Simulation summary

Zn2Pb2SSe3 (P3m1); M05-2X; theoretical Eg (direct) 4.010 eV
C4H5N3O2 (P1), P = 6 GPa; SCAN+rVV10; theoretical Eg (direct) 2.080 eV
KH2PO3Se (Cm), sheared by +2.4% between the [100] and [010] axes; DFT-PBEsol; theoretical Eg (direct) 3.892 eV
MgB2GeO6 (R-3), sheared by +3% between the [1-100] and [0001] axes; DD-r2SCANH; theoretical Eg (direct) 8.538 eV